Simulation summary

Calculations on a shorted capacitor of polar (Pca21) ZrO2 (001) between Mo(110) electrodes (8 cation planes thick, bcc Mo strained to fit the film, abrupt single-domain model, polarization counted from cubic fluorite, with 1/2 F added for each outermost cation at its top interface, polarized toward the top interface) with LDA on r²SCAN+rVV10 geometries (remark: not checked against measurements) yield a normal component of the electric field within the film (negative if directed against the polarisation) of 0.8 MV/cm. With LDA on r²SCAN+rVV10 geometries, we obtain for an MFM capacitor at V = 0 (film: Pca21 Hf0.5Zr0.5O2 (001), both electrodes: TaN (111) with Ta termination) (8 cation planes thick, ordered alloy, rock-salt TaN strained to fit the film, abrupt single-domain model, polarization counted from cubic fluorite, with 1/2 O removed and 1/2 N added for each outermost cation at its top interface, polarized away from the top interface) (remark: not checked against measurements; an electrode reconstructed) a normal component of the electric field within the film (negative if directed against the polarisation) of 2.4 MV/cm. With r²SCAN+rVV10, we obtain for a polar orthorhombic Hf0.5Zr0.5O2(111) thin film (space group Pca2_1) with iridium (111) top and bottom electrodes shorted together (6 cation planes thick, ordered alloy, fcc Ir strained to fit the film, abrupt single-domain model, polarization counted from cubic fluorite, with 1/2 O removed for each outermost cation at its top interface, polarized toward the top interface) (remark: not checked against measurements) a normal component of the electric field within the film (negative if directed against the polarisation) of -0.7 MV/cm. Calculations on a short-circuited capacitor of tetragonal P4mm PbZr0.5Ti0.5O3(001) with Ni-terminated NiAl(001) electrodes (16 cation planes thick, ending in (Zr,Ti)O2 below and PbO above, ordered alloy, CsCl-type NiAl strained to fit the film, abrupt single-domain model, polarized toward the top interface) with RPBE on r²SCAN+rVV10 geometries (remark: not checked against measurements) yield a normal component of the electric field within the film (negative if directed against the polarisation) of -2.0 MV/cm. With PBEsol in Quantum ESPRESSO on r²SCAN+rVV10 geometries, we obtain for a polar tetragonal (P4mm) BaTiO3(001) slab between the (001) faces of two short-circuited platinum electrodes (17 cation planes, TiO2 termination, fcc Pt electrodes adopting the film's in-plane lattice, abrupt single-domain model) (remark: not checked against measurements; carriers spilled into the film in r2SCAN+rVV10, so barriers and fields reflect a pinned band edge, not the interface) a normal component of the electric field within the film (negative if directed against the polarisation) of -1.6 MV/cm. With PBEsol on r²SCAN+rVV10 geometries, we obtain for an MFM capacitor at V = 0 (film: Pca21 ZrO2 (001), both electrodes: TiN (111) with Ti termination) (8 cation planes thick, rock-salt TiN strained to fit the film, abrupt single-domain model, polarization counted from cubic fluorite, with 1/2 N added for each outermost cation at its top interface, polarized away from the top interface) (remark: not checked against measurements; a band edge is near the Fermi level in r2SCAN+rVV10, so carriers may spill into the film) a normal component of the electric field within the film (negative if directed against the polarisation) of -3.1 MV/cm. Calculations on a wurtzite-phase Al0.86Sc0.14N(0001) layer between two aluminum (111) contacts held at the same potential (8 cation layers thick, ordered alloy with minority cations in zigzag chains, fcc Al strained to match the film, abrupt interfaces, single domain) with LDA on r²SCAN+rVV10 geometries (remark: not checked against measurements; an electrode reconstructed) yield a normal component of the electric field within the film (negative if directed against the polarisation) of 1.2 MV/cm. Calculations on a shorted capacitor of polar (Pca21) Hf0.5Zr0.5O2 (001) on Ti-ended TiN(111) and under Al(111) (8 cation planes thick, ordered alloy, rock-salt TiN and fcc Al strained to fit the film, abrupt single-domain model, polarization counted from cubic fluorite, polarized toward the top interface) with RPBE on r²SCAN+rVV10 geometries (remark: not checked against measurements; the top electrode is strained by up to 6.9%; an electrode reconstructed) yield a normal component of the electric field within the film (negative if directed against the polarisation) of 3.8 MV/cm. With PBEsol on r²SCAN+rVV10 geometries, we obtain for a shorted capacitor of wurtzite Al0.67Sc0.33N (0001) between Ti-ended TiN(111) electrodes (8 cation planes thick, ordered alloy with zigzag chains of the rarer cation, rock-salt TiN strained to fit the film, single domain, with Ga in place of all the outermost cations at its top interface, polarized toward the top interface) (remark: not checked against measurements; the electrode is strained by up to 5.6%; an interface reacted) a normal component of the electric field within the film (negative if directed against the polarisation) of 0.4 MV/cm. Calculations on the Zr/o-HfO2/Zr stack in short circuit ((001)-oriented Pca2_1 film, (0001)-oriented metal) (abrupt-interface single-domain slab with 8 cation planes, film lattice imposed in plane on hcp Zr, zero of polarization at cubic fluorite) with LDA on r²SCAN+rVV10 geometries (remark: not checked against measurements; the electrode is strained by up to 7.1%; an electrode reconstructed) yield a normal component of the electric field within the film (negative if directed against the polarisation) of 1.5 MV/cm. With PBEsol on r²SCAN+rVV10 geometries, we obtain for a Pca21 ZrO2(001) capacitor with SrO-terminated SrVO3(001) electrodes under short-circuit boundary conditions (thickness 8 cation planes, electrode cubic perovskite SrVO3 matched to the film lattice, ideal abrupt monodomain model, polarization measured from the cubic fluorite reference) (remark: not checked against measurements; the electrode is strained by up to 6.3%; sensitive to spin) a normal component of the electric field within the film (negative if directed against the polarisation) of 3.3 MV/cm. With TASK on r²SCAN+rVV10 geometries, we obtain for a polar orthorhombic ZrO2(111) thin film (space group Pca2_1) with palladium (111) top and bottom electrodes shorted together (monodomain ferroelectric 6 cation layers thick, fcc Pd strained to be commensurate with it, sharp interfaces, zero of polarization at cubic fluorite) (remark: not checked against measurements) a normal component of the electric field within the film (negative if directed against the polarisation) of -1.1 MV/cm. With PBEsol on r²SCAN+rVV10 geometries, we obtain for a RuAl(110)/FE-Hf0.5Zr0.5O2(001) (Pca2_1)/RuAl(110) junction at zero bias (short circuit) (8 cation planes thick, ordered alloy, CsCl-type RuAl strained to fit the film, abrupt single-domain model, polarization counted from cubic fluorite, with 1/2 O removed and 1/2 N added for each outermost cation at its top interface, polarized toward the top interface) (remark: not checked against measurements) a normal component of the electric field within the film (negative if directed against the polarisation) of 0.2 MV/cm. With LDA on r²SCAN+rVV10 geometries, we obtain for an MFM capacitor at V = 0 (film: Pca21 Hf0.5Zr0.5O2 (001), both electrodes: TiN (111) with Ti termination) (thickness 8 cation planes, ordered alloy, rock-salt TiN strained to the film's in-plane lattice, abrupt single-domain, P relative to the cubic fluorite reference, Nb in place of the metal of the top interface's first electrode plane, P oriented toward the top interface) (remark: not checked against measurements) a normal component of the electric field within the film (negative if directed against the polarisation) of 4.3 MV/cm. Calculations on the Au/o-Hf0.5Zr0.5O2/Au stack in short circuit ((001)-oriented Pca2_1 film, (110)-oriented metal) (8 cation layers thick, ordered alloy, fcc Au strained to match the film, abrupt interfaces, single domain, polarization relative to cubic fluorite) with TASK on r²SCAN+rVV10 geometries (remark: not checked against measurements; the electrode is strained by up to 6.0%; an electrode reconstructed) yield a normal component of the electric field within the film (negative if directed against the polarisation) of 0.4 MV/cm. With PBEsol on r²SCAN+rVV10 geometries, we obtain for an MFM capacitor at 0 V (ferroelectric: Pca21 Hf0.5Zr0.5O2 (001), both electrodes: Si-terminated CoSi2 (001)) (cation-ordered alloy, 12 cation planes thick, fluorite-structured CoSi2 coherently strained to the film, sharp interfaces, no domain walls, polarization with respect to cubic fluorite) (remark: not checked against measurements; the electrode is strained by up to 5.1%) a normal component of the electric field within the film (negative if directed against the polarisation) of 0.1 MV/cm. With r²SCAN+rVV10, we obtain for the Mo/o-Hf0.5Zr0.5O2/Mo stack in short circuit ((001)-oriented Pca2_1 film, (110)-oriented metal) (8 cation planes, ordered alloy film, bcc Mo strained in-plane to the film, monodomain with abrupt interfaces, P from cubic fluorite, top electrode's first atomic layer swapped entirely for Pt, down-polarized (away from the top interface)) (remark: not checked against measurements; an electrode reconstructed) a normal component of the electric field within the film (negative if directed against the polarisation) of -4.1 MV/cm. Calculations on a shorted capacitor of wurtzite ZnO (0001) between Co(0001) electrodes (8 cation planes thick, hcp Co strained to fit the film, abrupt single-domain model) with LDA on r²SCAN+rVV10 geometries (remark: not checked against measurements; an electrode reconstructed; carriers spilled into the film in r2SCAN+rVV10, so barriers and fields reflect a pinned band edge, not the interface) yield a normal component of the electric field within the film (negative if directed against the polarisation) of 3.9 MV/cm. Calculations on the Ru/o-ZrO2/Ru stack in short circuit ((111)-oriented Pca2_1 film, (0001)-oriented metal) (6 cation planes thick, hcp Ru strained to fit the film, abrupt single-domain model, polarization counted from cubic fluorite, with 1/2 O removed and 1/2 N added for each outermost cation at its top interface, polarized away from the top interface) with PBEsol on r²SCAN+rVV10 geometries (remark: not checked against measurements) yield a normal component of the electric field within the film (negative if directed against the polarisation) of 1.8 MV/cm. Calculations on a shorted capacitor of polar (Pca21) Hf0.5Zr0.5O2 (111) between Ru(0001) electrodes (6 cation planes thick, ordered alloy, hcp Ru strained to fit the film, abrupt single-domain model, polarization counted from cubic fluorite, with Sc in place of all the outermost cations and 1/2 O removed for each outermost cation at its top interface, polarized toward the top interface) with r²SCAN+rVV10 (remark: not checked against measurements) yield a normal component of the electric field within the film (negative if directed against the polarisation) of 2.2 MV/cm. Calculations on a shorted capacitor of polar (Pca21) HfO2 (001) between W-ended WN(0001) electrodes (8 cation planes thick, NiAs-type WN strained to fit the film, abrupt single-domain model, polarization counted from cubic fluorite) with PBEsol on r²SCAN+rVV10 geometries (remark: not checked against measurements; the electrode is strained by up to 6.7%) yield a normal component of the electric field within the film (negative if directed against the polarisation) of 2.7 MV/cm. Calculations on a wurtzite-type AlN(0001) capacitor with Ti-terminated TiN(111) electrodes at zero bias (8 cation planes thick, rock-salt TiN strained to fit the film, abrupt single-domain model, with 1/3 N removed for each outermost cation at its top interface, polarized away from the top interface) with r²SCAN+rVV10 (remark: not checked against measurements) yield a normal component of the electric field within the film (negative if directed against the polarisation) of 7.3 MV/cm. Calculations on a shorted capacitor of wurtzite AlN (0001) between Cr(001) electrodes (8 cation planes thick, bcc Cr strained to fit the film, abrupt single-domain model) with RPBE on r²SCAN+rVV10 geometries (remark: not checked against measurements; sensitive to spin) yield a normal component of the electric field within the film (negative if directed against the polarisation) of 0.2 MV/cm. Calculations on an MFM capacitor at V = 0 (film: Pca21 Hf0.5Zr0.5O2 (001), both electrodes: IrO2 (100) with O termination) (8 cation planes thick, ordered alloy, rutile IrO2 strained to fit the film, abrupt single-domain model, polarization counted from cubic fluorite, with 1 O removed for each outermost cation at its top interface, polarized toward the top interface) with RPBE on r²SCAN+rVV10 geometries (remark: not checked against measurements; some inner layers became tetragonal or distorted; an electrode reconstructed) yield a normal component of the electric field within the film (negative if directed against the polarisation) of -9.9 MV/cm. With LDA on r²SCAN+rVV10 geometries, we obtain for a shorted capacitor of tetragonal (P4mm) BaTiO3 (001) on SrO-ended SrRuO3(001) and under Pd(001) (17 cation planes thick, ending in TiO2, cubic perovskite SrRuO3 and fcc Pd strained to fit the film, abrupt single-domain model, polarized away from the top interface) (remark: not checked against measurements; sensitive to spin; a band edge is near the Fermi level in r2SCAN+rVV10, so carriers may spill into the film) a normal component of the electric field within the film (negative if directed against the polarisation) of -1.2 MV/cm. With RPBE on r²SCAN+rVV10 geometries, we obtain for the W/o-Hf0.5Zr0.5O2/W stack in short circuit ((001)-oriented Pca2_1 film, (110)-oriented metal) (8 cation layers thick, ordered alloy, bcc W strained to match the film, abrupt interfaces, single domain, polarization referenced to cubic fluorite) (remark: not checked against measurements) a normal component of the electric field within the film (negative if directed against the polarisation) of 2.6 MV/cm. With PBEsol on r²SCAN+rVV10 geometries, we obtain for a polar tetragonal (P4mm) PbZr0.5Ti0.5O3(001) slab between the (001) faces of two short-circuited rhodium electrodes (16 cation planes thick, ending in (Zr,Ti)O2 below and PbO above, ordered alloy, fcc Rh strained to fit the film, single domain, polarized toward the top interface) (remark: not checked against measurements; the electrode is strained by up to 6.0%) a normal component of the electric field within the film (negative if directed against the polarisation) of -0.7 MV/cm. With TASK on r²SCAN+rVV10 geometries, we obtain for a polar tetragonal (P4mm) PbTiO3(001) slab between the (001) faces of two short-circuited aluminum electrodes (16 cation planes, TiO2/PbO terminated (bottom/top), fcc Al electrodes strained to the film, abrupt monodomain model, P pointing toward the top interface) (remark: not checked against measurements; carriers spilled into the film in r2SCAN+rVV10, so barriers and fields reflect a pinned band edge, not the interface) a normal component of the electric field within the film (negative if directed against the polarisation) of 1.9 MV/cm. Calculations on a shorted metal/ferroelectric/metal capacitor with a tetragonal PbTiO3 (001) film (space group P4mm) between a SrO-ended SrRuO3(001) bottom contact and an Au(001) top contact (17 cation planes, TiO2-terminated, cubic perovskite SrRuO3 and fcc Au electrodes strained to the film, abrupt single-domain model, P down after spontaneous switching from P up) with PBEsol on r²SCAN+rVV10 geometries (remark: not checked against measurements; the top electrode is strained by up to 5.7%; sensitive to the k-mesh; carriers spilled into the film in r2SCAN+rVV10, so barriers and fields reflect a pinned band edge, not the interface) yield a normal component of the electric field within the film (negative if directed against the polarisation) of -3.4 MV/cm. With PBEsol on r²SCAN+rVV10 geometries, we obtain for a shorted capacitor of tetragonal (P42/nmc) ZrO2 (100) between Ir(110) electrodes (8 cation planes thick, clamped to the polar phase's lattice, pseudocubic indices, fourfold axis in the plane along the polar phase's long axis, fcc Ir strained to fit the film, abrupt single-domain model) (remark: not checked against measurements) an absolute value of the out-of-plane field Ez in the film of 0.4 MV/cm. Calculations on a shorted capacitor of polar (Pca21) ZrO2 (001) between W-ended WN(0001) electrodes (8 cation planes thick, NiAs-type WN strained to fit the film, abrupt single-domain model, polarization counted from cubic fluorite) with PBEsol in Quantum ESPRESSO on r²SCAN+rVV10 geometries (remark: not checked against measurements; the electrode is strained by up to 6.8%) yield a normal component of the electric field within the film (negative if directed against the polarisation) of 1.2 MV/cm. With PBEsol on r²SCAN+rVV10 geometries, we obtain for a wurtzite-phase Al0.67Sc0.33N(0001) layer between two tungsten (110) contacts held at the same potential (8 cation planes thick, ordered alloy with zigzag chains of the rarer cation, bcc W strained to fit the film, abrupt single-domain model, with 1/3 N added for each outermost cation at its top interface, polarized toward the top interface) (remark: not checked against measurements) a normal component of the electric field within the film (negative if directed against the polarisation) of 3.4 MV/cm.